Calculated properties

hydroxylated α-cristobalite SiO2(101) surface with a single-silanol density of 4.9 OH/nm², etch step (*CH2)SiF2(CH3) + HF(g) + H2O(g) → *CH3 + H2O(g) + SiF3(CH3)(g) (HF breaking the last Si-C back bond, with H2O as the proton's relay), surface unit cell of 1.63 nm² / transition-state theory on ωB97M-V//r2SCAN+rVV10 with a CCSD(T) cluster correction (remark: r2SCAN+rVV10 missed its lab check on barriers) / common logarithm of the elementary-step rate constant in s⁻¹ at 25 °C, referenced to the adsorbed state -23.8 / common logarithm of the elementary-step rate constant in s⁻¹ at 250 °C, referenced to the adsorbed state -8.5 / common logarithm of the elementary-step rate constant in s⁻¹ at 600 °C, referenced to the adsorbed state -0.3
a-Si3N4 (NH2 areal density = 4.3 nm⁻², NH areal density = 4.3 nm⁻²), etch step (*N)3Si(NH2) + HF(g) + NH3(g) → (*N)3SiF + NH3(g) + NH3(g) (HF replacing NH2, with NH3 as the proton's relay), Si site with initial Si-N bond lengths of 1.73, 1.73, 1.79 and 1.79 Å, cleavage of the 1.73 Å bond, 1.16 nm² surface cell / transition-state theory on HSE06-D3(BJ)//r2SCAN+rVV10 (remark: r2SCAN+rVV10 missed its lab check on barriers; a proton is already shared or passed in the adsorbed state; its edge-sharing tetrahedra may be unusually reactive; one patch of a glass that a learned potential made; one site of one small amorphous model; the surface is metastable, as it has a lower form) / decadic logarithm of the barrier-crossing rate constant in s⁻¹ from the adsorbed state at 25 °C -8.3 / decadic logarithm of the barrier-crossing rate constant in s⁻¹ from the adsorbed state at 250 °C 0.8 / decadic logarithm of the barrier-crossing rate constant in s⁻¹ from the adsorbed state at 600 °C 5.7
dimerized silicon (100)-(2×1) with one Si–H bond per dimer atom, reaction Si-H* + SiH3(NSi2H6) → Si-NSi2H6* + SiH4 (ligand's swap with surface hydrogen), 1.18 nm² surface cell / transition-state theory on rev-vdW-DF2//r2SCAN+rVV10 (remark: not checked against measurements) / decadic logarithm of the unimolecular rate constant (s⁻¹) for reaction of the adsorbed complex at 300 °C -2.6 / decadic logarithm of the unimolecular rate constant (s⁻¹) for reaction of the adsorbed complex at 400 °C -0.6
clean GaAs(001)-β2(2×4), reaction AsH2C(CH3)3(g) → AsHC(CH3)3* + H* (dissociative adsorption) at the two atoms of one dimer (bare As and bare As), the dimer is a top one, 2.55 nm² cell / transition-state theory on r2SCAN+rVV10 (remark: this method missed its lab check on barriers; a higher saddle may lie on the way; the adsorbed state is at another site) / log k (base 10, s⁻¹) referenced to the adsorbed state, T = 400 °C -6.8 / log k (base 10, s⁻¹) referenced to the adsorbed state, T = 550 °C -3.1 / log k (base 10, s⁻¹) referenced to the adsorbed state, T = 700 °C -0.5
(001)-oriented Si with an otherwise H-saturated 2×1 surface reconstruction, reaction Ga(CH3)2* + H* → GaCH3* + CH4(g) (elimination from an adsorbed fragment; the group's CH3 leaves with the other site's H) at neighbouring atoms of two dimers in one row (Ge-Ga(CH3)2 and Ge-H), 2.36 nm² surface cell / transition-state theory on RPBE//r2SCAN+rVV10 (remark: not checked against measurements) / log10 of the barrier-crossing rate constant (k in s⁻¹) at 400 °C -0.1 / log10 of the barrier-crossing rate constant (k in s⁻¹) at 600 °C 2.8 / log10 of the barrier-crossing rate constant (k in s⁻¹) at 800 °C 4.6 / log10 of the barrier-crossing rate constant (k in s⁻¹) at 1000 °C 5.9
amorphous InGaZnO4 surface with an OH density of 6.9 nm⁻², reaction O-H* + O-Ta(NtBu)(NEt2)2* → (O)2Ta(NtBu)(NEt2)* + HNEt2 (later ligand exchange; following O-H* + Ta(NtBu)(NEt2)3 → O-Ta(NtBu)(NEt2)2* + HNEt2; the grafted Ta is bonded to two O of the surface), surface cell area 1.16 nm² / transition-state theory on HSE06-D3(BJ)//r2SCAN+rVV10 (remark: r2SCAN+rVV10 missed its lab check on barriers; a higher saddle may lie on the way; a lower path may exist; one patch of a glass that a learned potential made; the products lie above the transition state) / log10(k/s⁻¹) at 100 °C 0.1 / log10(k/s⁻¹) at 200 °C 2.7 / log10(k/s⁻¹) at 300 °C 4.3 / log10(k/s⁻¹) at 400 °C 5.5
bare Ag(111), reaction WCl5 → WCl4* + Cl* (dissociative adsorption), 1.15 nm² cell / transition-state theory on r2SCAN+rVV10 (remark: this method missed its lab check on barriers) / log k (base 10, s⁻¹) referenced to the adsorbed state, T = 100 °C 7.4 / log k (base 10, s⁻¹) referenced to the adsorbed state, T = 200 °C 8.5 / log k (base 10, s⁻¹) referenced to the adsorbed state, T = 300 °C 9.2 / log k (base 10, s⁻¹) referenced to the adsorbed state, T = 400 °C 9.7
Ge(001)-(2×1) with all other surface sites capped by H, reaction Ga(CH3)2* + H* → GaCH3* + CH4(g) (elimination from an adsorbed fragment; the group's CH3 leaves with the other site's H) at the two atoms of one dimer (Ge-Ga(CH3)2 and Ge-H), surface cell area 2.56 nm² / transition-state theory on r2SCAN+rVV10 (remark: not checked against measurements) / log10(k/s⁻¹) at 300 °C -2.0 / log10(k/s⁻¹) at 400 °C 0.1 / log10(k/s⁻¹) at 500 °C 1.7
OH-terminated amorphous HfO2 (6.7 OH nm⁻²), reaction O-H* + AlMe2Cl → O-AlMeCl* + CH4 (first ligand exchange), 1.19 nm² surface cell / transition-state theory on rev-vdW-DF2//r2SCAN+rVV10 (remark: r2SCAN+rVV10 missed its lab check on barriers; one patch of a glass that a learned potential made; other bonds change too) / decadic logarithm of the unimolecular rate constant (s⁻¹) for reaction of the adsorbed complex at 100 °C 4.7 / decadic logarithm of the unimolecular rate constant (s⁻¹) for reaction of the adsorbed complex at 200 °C 6.4 / decadic logarithm of the unimolecular rate constant (s⁻¹) for reaction of the adsorbed complex at 300 °C 7.4 / decadic logarithm of the unimolecular rate constant (s⁻¹) for reaction of the adsorbed complex at 400 °C 8.2
hydroxylated rutile SnO2(110) (4.7 terminal OH nm⁻², 4.7 bridging OH nm⁻²), reaction O-GaCl2* + H2O → O-GaCl(OH)* + HCl (co-reactant's ligand exchange; following O-H* + GaCl3 → O-GaCl2* + HCl; the grafted Ga is bonded to one O and one OH of the surface), surface cell area 1.29 nm² / transition-state theory on HSE06-D3(BJ)//r2SCAN+rVV10 (remark: r2SCAN+rVV10 missed its lab check on barriers; sensitive to the slab's thickness; the products lie above the transition state) / log k (base 10, s⁻¹) referenced to the adsorbed state, T = 300 °C 4.7 / log k (base 10, s⁻¹) referenced to the adsorbed state, T = 400 °C 6.0
clean surface of amorphous Al2O3, ligand transfer O* + COCl2 → O-COCl* + Cl*, which hands Cl to a top Al atom (originally bonded to 3 O), surface unit cell of 1.11 nm² / transition-state theory on HSE06-D3(BJ)//r2SCAN+rVV10 (remark: not checked against measurements; a higher saddle may lie on the way; one patch of a glass that a learned potential made; the ligand ends on another atom; the saddle covers only a later part of the step) / common logarithm of the elementary-step rate constant in s⁻¹ at 150 °C, referenced to the adsorbed state 5.5 / common logarithm of the elementary-step rate constant in s⁻¹ at 250 °C, referenced to the adsorbed state 6.9 / common logarithm of the elementary-step rate constant in s⁻¹ at 350 °C, referenced to the adsorbed state 7.8
bare rutile TiO2(110), reaction H2O → OH* + H* (dissociative adsorption), 1.15 nm² cell / transition-state theory on RPBE//r2SCAN+rVV10 (remark: r2SCAN+rVV10 missed its lab check on barriers; sensitive to the slab's thickness) / log k (base 10, s⁻¹) referenced to the adsorbed state, T = 100 °C 10.0 / log k (base 10, s⁻¹) referenced to the adsorbed state, T = 200 °C 10.5 / log k (base 10, s⁻¹) referenced to the adsorbed state, T = 300 °C 10.9 / log k (base 10, s⁻¹) referenced to the adsorbed state, T = 400 °C 11.1